Simulation summary

[one-shot HSE06 on r2SCAN+rVV10 orbitals and geometries] slab model of the orthorhombic Pca21 HfO₂ (001) surface (free-standing, 6 cation layers), polar axis c, 1×2 cell, with 2 × (OH⁻ added on the positive face and H⁺ added on the negative face), doped with 1 La for Hf and 1 interstitial H per 52 Å² cell, dopants in the outermost cation layer at the polarization's negative face (remark: the same calculation in r2SCAN+rVV10 missed its lab check): segregation energy from the film's middle (negative if favorable) = -2.273 eV per La